formula & symmetry & case & theory & remark & result \\
\hline
the intermediate in the aqueous oxidation of the Si-As bond of SiF3-AsH2 (a cluster model of arsenic-doped silicon) by HO2⁻ & - & 3 further explicit waters, etchant at 1 mol/L, multistep oxidation; at this point: adduct & B3LYP-D4/C-PCM & - & internuclear distance of the scissile Si–As bond to the leaving group 2.400 Å; d(Si–O) of the new bond 1.771 Å; angle between the newly formed bond and the leaving-group bond 86 deg \\
TaSi$_{2}$ & P6$_{2}$22 & chlorine interstitial migration, direction of minimum diffusion coefficient: [001] & RPBE + harmonic transition-state theory on rescaled r2SCAN geometries and vibrations & not checked against measurements; one saddle of the network is mostly a move of host atoms, with an assumed prefactor; most of the impurity would be trapped at vacancies, so a measured diffusivity would be lower & log10 diffusivity (m²/s, T = 100 °C) -18.3; log10 diffusivity (m²/s, T = 400 °C) -13.4; log10 diffusivity (m²/s, T = 800 °C) -11.2; diffusion E$_{a}$ (local Arrhenius slope, 400 °C) 0.81 eV; log₁₀[D₀/(m² s⁻¹)] at 400 °C -7.4 \\
Pca2₁ HfO$_{2}$ with 6.25% Lu on cation sites, compensated by vacancies on 1.56% of O sites & - & Hf$_{30}$Lu$_{2}$O$_{63}$ SQS supercell, one configuration, matched to the polar phase's (001) plane at -2% biaxial strain, own lowest-energy orientation & GGA-PBEsol & not checked against measurements & relative energy with respect to the ferroelectric Pca2_1 film -24.2 meV per formula unit \\
AlF2 adsorbed on Al/Ru-terminated RuAl(110) & - & - & optB88-vdW//rev-vdW-DF2 & the same calculation in rev-vdW-DF2 missed its lab check & E$_{form}$ (ref. Al(s), HF(g), H$_{2}$(g)) -4.36 eV \\